First-principles data

Formula, Symmetry, Method, Enthalpy of formation [eV atom⁻¹]
BeCd₂ZnTe₄, "I-4, no. 82", MS-B86bl, -0.4